DFT results

- Mn2ZnC [R-3m]: PBEsol elastic stiffness coefficient c12 87.36 GPa, elastic stiffness coefficient c13 111.0 GPa, elastic stiffness coefficient c33 294.0 GPa, elastic stiffness coefficient c44 80.70 GPa, maximum atom-resolved spin moment 1.837 Bohr magnetons, Poisson's ratio (Voigt–Reuss–Hill average) 0.286
- MnCoNiSe3, Cl-for-Se substitution (Cl_Se) (next to 2 Mn and 3 Ni) in a sheet, 1-in-18 replacement: PBEsol (remark: doubtful) electronic DOS in a window of about ±0.4 eV centered on the Fermi energy 0.650 states/eV per atom, spin polarization near the Fermi level 15.52 %, net spin magnetic moment per cell 5.74 Bohr magnetons, maximum atom-resolved spin moment 2.605 Bohr magnetons
- NiRhAl4 [P4/mmm]: r²SCAN electronic DOS in a window of about ±0.4 eV centered on the Fermi energy 0.438 states/eV per atom, VRH shear modulus G 47.53 GPa, E_VRH 126.9 GPa, ΔH_mix relative to RhAl2 (Fm-3m) and NiAl2 (Fm-3m) 6.505 meV/atom, Poisson's ratio (Voigt–Reuss–Hill average) 0.335, speed of sound (longitudinal, polycrystalline) 6.348 km/s
- Fe2Pt9Zn [P4/mmm], neutral Pt-on-Zn antisite defect (Pt_Zn), supercell size: 48 atoms, reference: pure elements: r2SCAN+rVV10 (remark: doubtful: it includes the strain energy of another functional's geometry) formation enthalpy 1.56 eV
- RhNi3Ge4 [Pm], neutral Rh vacancy defect (Vac_Rh), supercell size: 32 atoms, reference: pure elements: HSE06 (remark: doubtful: it includes the strain energy of another functional's geometry) formation enthalpy 2.30 eV
- HfZr2Ti4N7 [R3m], B-for-N substitution (B_N) (site 7 of 7), x_B = 4.76%: r2SCAN+SOC electronic DOS in a window of about ±0.4 eV centered on the Fermi energy 0.361 states/eV per atom
- (11-20) InSnBi surface [P3m1], 8.5 Å thick layer: r²SCAN nearest-neighbor distance averaged over all atoms 3.079 Å, z_max − z_min of the slab's atomic positions 6.841 Å, shortest interatomic distance 3.013 Å
- (010) Ca2Pt2GaSn3 surface [Cm], 10.9 Å thick layer: r²SCAN work function φ 3.91 eV
- CoIn6 [P4/mmm], Zn substituting for In (site 1 of 3), 1 in 24: HSEsol electronic DOS in a window of about ±0.4 eV centered on the Fermi energy 0.473 states/eV per atom
- (110) KNaPdSe2 surface [Cmc2_1], 14.3 Å thick layer: r²SCAN E_vac − E_VBM 3.73 eV
- YNb2Pd9 [P4/mmm], Ta substituting for Nb, 1 in 8: r2SCAN+SOC electronic DOS in a window of about ±0.4 eV centered on the Fermi energy 0.845 states/eV per atom
- K2CdCl4 [C2/m], (100) surface, 11.5 Å film: HISS calculated energy band gap 5.75 eV
- MgAg2GeTe4 [I-42m], (100) surface, 9.5 Å film: HSE06 calculated energy band gap 0.90 eV
- BaLa2Co [R3m], Au-for-Co substitution (Au_Co), 1-in-7 replacement: r²SCAN a 4.210 Å, c 29.83 Å, mean dopant–neighbour distance over the 6 closest atoms 3.080 Å, change in cell volume per atom 2.425 %
- AgOF [C2/m], (010) surface, 7.2 Å film: r²SCAN nearest-neighbor distance averaged over all atoms 1.883 Å, z_max − z_min of the slab's atomic positions 4.888 Å, shortest interatomic distance 1.265 Å
- Co2PdNi5 [R3m]: PET-OMat-S (machine-learned potential) B0 184 GPa
- (001) FeCu8 surface [I4/mmm], 5.3 Å thick layer: r²SCAN (remark: not the ground state; doubtful) spin polarization near the Fermi level -11.62 %
- (110) Ti5Nb surface [Amm2], 7.8 Å thick layer: PBEsol surface energy per unit area 2.14 J m-2
- Ta3WCr8 [P3m1], vanadium-for-Cr substitution (site 2 of 4), 1-in-24 replacement: r²SCAN electronic DOS in a window of about ±0.4 eV centered on the Fermi energy 0.996 states/eV per atom
- (110) monoclinic Pt3Si surface, 9.1 Å thick layer: PET-OMat-S (machine-learned potential) surface energy per unit area 1.28 J m-2
- Pt3Au2 [P-3m1], neutral Au vacancy, 35-atom cell: PBEsol electronic DOS in a window of about ±0.4 eV centered on the Fermi energy 0.989 states/eV per atom
- Zr2Pt3Si4 [P2_1/c], neutral Si vacancy defect (Vac_Si) (11-fold site), 36-atom host supercell: HISS (remark: doubtful: the cells may differ in a second way, such as a distortion that only some of them made, so their differences needn't come from the stated change) electronic DOS in a window of about ±0.4 eV centered on the Fermi energy 0.290 states/eV per atom
- Si8C2Sn5Ge [Amm2]: PET-OMAD-S (machine-learned potential) heat of formation 0.33 eV atom⁻¹
- Hf3NbCN2 [I4mm], Ti-for-Hf substitution (Ti_Hf) (4-fold site), 1-in-15 replacement: HSE06 electronic DOS in a window of about ±0.4 eV centered on the Fermi energy 0.337 states/eV per atom